Simulation summary

| formula | symmetry | system | method | remark | result |
|---|---|---|---|---|---|
| CuAgNi₆ | P1̄ | - | HISS | - | magnetic moment 0.64 μB/atom |
| ordered Si₀.₅Sn₀.₅ | I4̄ | Co incorporated on the Si sublattice (Co_Si) (next to 4 Si), 1 out of 15 | PET-OMat-S+D3(BJ) (machine-learned potential) | - | substitution energy 1.07 eV |
| Cu₄Nb | I4/m | - | DFT-PBEsol | - | theoretical band gap 0.00 eV |
| TaVRh6 | P4/mmm | neutral V-on-Ta antisite, 32-atom cell | DFT-HSE06 | - | DOS within ~0.4 eV of EF 0.407 states/eV per atom |
| FrRb3Te2 | P-4m2 | I substituting for Te, 1 in 8 | DD-PBE0 | doubtful: the k-mesh, or the interpolation on it, may be too coarse | theoretical largest gap near EF 2.088 eV; total spin magnetic moment of the cell 1 Bohr magnetons |
| Rb2CaCl2I2 | I4/mmm | (100) surface, 8.0 Å film | DFT-r2SCAN | - | ionization potential (IP) 5.50 eV |
| ordered Ba₀.₈Ca₀.₂Te(112̄0) surface | R3̄m | 4.8-Å-thick slab | DFT-HSE06 | - | ionization potential (IP) 4.93 eV |
| ZrRb₂Br₆ | - | (111)-oriented film, ca. 12 Å thick, in the ordered crystal's own setting | DFT-HSE06 | - | theoretical Eg^dir 3.954 eV |
| Rh₃MnMg₂ | P4/mmm | neutral Mn on the Rh site (Mn_Rh) (8-fold site), cell size N_atoms = 24 | DFT-PBEsol | - | average outward breathing displacement of the defect's nearest neighbours 0.070 angstrom; maximum host-atom displacement 0.070 angstrom |
| VWS₂Se₂ | P1 | As incorporated on the S sublattice (As_S) (site 4 of 4), 1 out of 8 | DFT-r2SCAN | doubtful: the cell may not be fully relaxed | DOS within ~0.4 eV of EF 0.555 states/eV per atom |
| Ni₅Co₄(100) surface | I4/mmm | 7.4-Å-thick slab | DFT-HSE06 | - | DOS within ~0.2 eV of EF 0.137 states/eV per atom; spin polarization ratio near the Fermi energy 50.07 %; maximum local spin moment 2.263 Bohr magnetons |
| Cu₂ThBa₂S₅(010) surface | C2/m | 8.1-Å-thick slab | DFT-HSE06 | - | CBM depth below vacuum 2.49 eV |
| monoclinic zinc diarsenide(001) surface | - | 7.8-Å-thick slab | DFT-PBEsol | - | ionization potential (IP) 4.72 eV |
| hexagonal-diamond germanium | P6₃/mmc | substitutional Co (Co_Ge), 1 out of 48 | DFT (LDA) | doubtful: it includes the strain energy of another functional's geometry | substitution energy 1.29 eV |
| CuPt₂Mo | Cmmm | - | DFT-PBEsol | - | DOS within ~0.4 eV of EF 0.568 states/eV per atom |
| CoFe₂Mn₂ | R3̄m | - | DFT-r2SCAN | - | average volume per atom 10.1 Å3/atom |
| HfCuNS(112̄0) surface | R3̄m | 9.0-Å-thick slab | DFT-PBEsol | - | CBM depth below vacuum 4.19 eV |
| AlGa₆P₇ | R3m | S incorporated on the P sublattice (S_P) (site 3 of 7), 1 out of 21 | DFT-r2SCAN | - | lattice parameter a 3.862 angstrom; length of lattice vector c 66.03 angstrom; average distance from the dopant site to its 4 nearest neighbors 2.444 angstrom; volumetric strain based on volume per atom 0.201 % |
| Mg₂GeO₄ (magnesium orthogermanate) | Fddd | (001) surface, 10.8-Å-thick slab | MACE-MPA-0+D3(BJ) (machine-learned potential) | - | E_surf 1.35 J/m2 |
| OsKOBr₄ | - | Na incorporated on the K sublattice (Na_K) in a sheet, 1 out of 4 | DFT-r2SCAN | - | spin polarization ratio near the Fermi energy -8.76 %; maximum local spin moment 0.213 Bohr magnetons |
| Co₂Fe₂Mn₃ | R3m | - | MEAM (force field) | - | C44 44.79 GPa; Hill-averaged Poisson ratio 0.355; speed of sound (longitudinal, polycrystalline) 5.496 km s⁻¹; transverse elastic wave velocity in the polycrystal 2.607 km s⁻¹; θD^el 384.2 K |
| Cr₇V | I4/mmm | - | vdW-DF2 | - | DOS within ~0.2 eV of EF 0.641 states/eV per atom |
| ordered Ta₀.₃₇₅Nb₀.₆₂₅N | P6̄m2 | C incorporated on the N sublattice (C_N) (site 1 of 4), 4.17% C-doped | DFT-r2SCAN | - | lattice parameter a 2.968 angstrom; length of lattice vector c 22.33 angstrom; average distance from the dopant site to its 6 nearest neighbors 2.197 angstrom; volumetric strain based on volume per atom 0.138 % |
| ordered Zr₀.₅Ti₀.₅N | C2 | - | BEEF-vdW | - | DOS within ~0.4 eV of EF 0.406 states/eV per atom |
| SnPb₄SeTe₄(110) surface | I4mm | 9.5-Å-thick slab | DFT-HSE06 | - | theoretical Eg^dir 1.016 eV |
| ordered InTe₀.₂₅Se₀.₅S₀.₂₅ | Pm | - | PET-OMAD-S+D3(BJ) (machine-learned potential) | - | incompressibility 32 GPa |
| TiSiO₄ (titanium orthosilicate) | P2₁/c | (010) surface, 8.8-Å-thick slab | rigid-ion Morse (force field) | - | E_surf 1.61 J/m2 |
| Al₄PtSi(101̄0) surface | R3̄m | 3.7-Å-thick slab | DFT-PBEsol | - | work function Φ 4.56 eV |
| CoIr₂Mn | P4/mmm | neutral N interstitial (Nᵢ), cell size N_atoms = 32 | DFT-r2SCAN | - | maximum host-atom displacement 0.207 angstrom |
| In₃Mg₄ | P6₃/m | Pb incorporated on the Mg sublattice (Pb_Mg) (next to 9 In and 3 Mg), 1 out of 16 | r2SCAN+SOC | - | DOS within ~0.4 eV of EF 0.410 states/eV per atom |
| AlZn₇ | C2/m | neutral Al monovacancy (V_Al), cell size N_atoms = 32 | BLYP | - | DOS within ~0.4 eV of EF 0.317 states/eV per atom |
| Al7BSb8 | Imm2 | - | DFT-HSE06 | - | theoretical density 4.160 g/cc; average nearest-neighbour interatomic distance 2.545 angstrom; lattice parameter a 8.576 angstrom; lattice parameter b 10.56 angstrom; length of lattice vector c 10.35 angstrom; average distance d_avg from Al to the 4 nearest atoms 2.665 angstrom |